Calculated properties

* TiNbPd4 [Cmmm]: WC (remark: doubtful: it includes the strain energy of another functional's geometry) ΔE_mix vs. I4/mmm NbPd2 and I4/mmm TiPd2 -11.99 meV per atom